First-principles data

In-Ga-O in the amorphous phase (In:Ga at. ratio 3:1), In atom (bonded to 6 O; 2.41 Å from the defect) at interstitial H (charge +1; as a hydroxyl; nearest metals In at 2.4 Å, In at 2.6 Å, In at 2.6 Å, In at 2.8 Å and In at 2.9 Å); HSE06 on r2SCAN geometries (remark: such values missed their lab check, which had only other elements; a learned potential made the glass); indium-115 quadrupolar coupling C_Q: -155 MHz
amorphous In-Ga-Zn-O (In:Ga:Zn = 3:2:1), In atom (bonded to 5 O; to 6 O without the defect; 3.83 Å from the defect) at an O vacancy (charge 0; the missing O was bonded to 1 In and 2 Ga; nearest metals In at 1.7 Å, Ga at 1.8 Å, Ga at 2.6 Å, Ga at 3.1 Å and In at 3.8 Å); HSE06 on r2SCAN geometries (remark: such values missed their lab check, which had only other elements; a learned potential made the glass); indium-115 quadrupolar coupling C_Q: -148 MHz